Simulation summary

| Crystal | Space group | Theory | Result |
|---|---|---|---|
| Ti<sub>6</sub>SiBi<sub>2</sub> | P-62m | r2SCAN meta-GGA | states at Fermi level with spin-orbit coupling 0.62 per eV per atom |
| V<sub>2</sub>Pt<sub>9</sub>Ga | P4/mmm | r2SCAN meta-GGA | mean Bader basin volume (V) 9.1 Å³; mean Bader basin volume (Pt) 16.6 Å³; mean Bader basin volume (Ga) 10.6 Å³ |
| Sr2PtAu | P21/m | r2SCAN meta-GGA | elastic constant (C11) 81.1 GPa; elastic constant (C12) 41.1 GPa; elastic constant (C13) 31.5 GPa; elastic constant (C22) 79.6 GPa; elastic constant (C23) 40.0 GPa; elastic constant (C33) 71.0 GPa |
| Ba2CaSbO6 | R-3 | r2SCAN meta-GGA | states at the Fermi level 0.54 per eV per atom |